compound & space group & functional & result \\
\hline
InIr$_2$O$_6$ & P2$_1$/m & r2SCAN meta-GGA & TD-DFT optical penetration depth δ$_p$ at λ = 30.4 nm 11.0 nm; TD-DFT optical penetration depth δ$_p$ at λ = 58.4 nm 7.1 nm; 30.4 nm reflectivity calculated with time-dependent DFT 1.89 %; 58.4 nm reflectivity calculated with time-dependent DFT 10.3 % \\
Sr$_3$Ir$_2$O$_7$ & P2/c & r2SCAN meta-GGA & TD-DFT optical penetration depth δ$_p$ at λ = 30.4 nm 12.9 nm; TD-DFT optical penetration depth δ$_p$ at λ = 58.4 nm 8.6 nm; 30.4 nm reflectivity calculated with time-dependent DFT 2.77 %; 58.4 nm reflectivity calculated with time-dependent DFT 6.6 % \\
chalcopyrite LiInSe$_2$ & - & r2SCAN meta-GGA & TD-DFT optical penetration depth δ$_p$ at λ = 30.4 nm 65.3 nm; TD-DFT optical penetration depth δ$_p$ at λ = 58.4 nm 25.6 nm; 30.4 nm reflectivity calculated with time-dependent DFT 0.07 %; 58.4 nm reflectivity calculated with time-dependent DFT 2.6 %; optical penetration depth at 30.4 nm divided by that at 58.4 nm 2.5 \\
Al2GeS & I-42d & r2SCAN meta-GGA & TD-DFT optical penetration depth δ$_p$ at λ = 30.4 nm 161.8 nm; TD-DFT optical penetration depth δ$_p$ at λ = 58.4 nm 50.4 nm; 30.4 nm reflectivity calculated with time-dependent DFT 0.13 %; 58.4 nm reflectivity calculated with time-dependent DFT 3.4 % \\
orthorhombic perovskite CaRuO$_3$ & - & r2SCAN meta-GGA & TD-DFT optical penetration depth δ$_p$ at λ = 30.4 nm 11.0 nm; TD-DFT optical penetration depth δ$_p$ at λ = 58.4 nm 7.6 nm; 30.4 nm reflectivity calculated with time-dependent DFT 3.61 %; 58.4 nm reflectivity calculated with time-dependent DFT 8.5 % \\
Hf2GeSi3 & C2221 & r2SCAN meta-GGA & TD-DFT optical penetration depth δ$_p$ at λ = 30.4 nm 13.0 nm; TD-DFT optical penetration depth δ$_p$ at λ = 58.4 nm 61.0 nm; 30.4 nm reflectivity calculated with time-dependent DFT 0.92 %; 58.4 nm reflectivity calculated with time-dependent DFT 11.1 % \\
Ag$_2$SiS$_3$ & P2$_1$/c & r2SCAN meta-GGA & TD-DFT optical penetration depth δ$_p$ at λ = 30.4 nm 28.8 nm; TD-DFT optical penetration depth δ$_p$ at λ = 58.4 nm 14.7 nm; 30.4 nm reflectivity calculated with time-dependent DFT 0.33 %; 58.4 nm reflectivity calculated with time-dependent DFT 6.6 %; optical penetration depth at 30.4 nm divided by that at 58.4 nm 2.0 \\
AgCd$_2$AlS$_4$ & I$\bar{4}$2m & r2SCAN meta-GGA & TD-DFT optical penetration depth δ$_p$ at λ = 30.4 nm 31.0 nm; TD-DFT optical penetration depth δ$_p$ at λ = 58.4 nm 17.5 nm; 30.4 nm reflectivity calculated with time-dependent DFT 0.25 %; 58.4 nm reflectivity calculated with time-dependent DFT 4.3 % \\
Y$_4$MnS$_7$ & Cm & r2SCAN meta-GGA & TD-DFT optical penetration depth δ$_p$ at λ = 30.4 nm 25.6 nm; TD-DFT optical penetration depth δ$_p$ at λ = 58.4 nm 21.4 nm; 30.4 nm reflectivity calculated with time-dependent DFT 1.23 %; 58.4 nm reflectivity calculated with time-dependent DFT 6.8 % \\
GdCuAl$_3$ & I4mm & r2SCAN meta-GGA & TD-DFT optical penetration depth δ$_p$ at λ = 30.4 nm 29.9 nm; TD-DFT optical penetration depth δ$_p$ at λ = 58.4 nm 47.0 nm; 30.4 nm reflectivity calculated with time-dependent DFT 0.50 %; 58.4 nm reflectivity calculated with time-dependent DFT 1.15 % \\
MnP-type ZrTe & Pnma & r2SCAN meta-GGA & TD-DFT optical penetration depth δ$_p$ at λ = 30.4 nm 14.3 nm; TD-DFT optical penetration depth δ$_p$ at λ = 58.4 nm 47.2 nm; 30.4 nm reflectivity calculated with time-dependent DFT 1.16 %; 58.4 nm reflectivity calculated with time-dependent DFT 4.8 % \\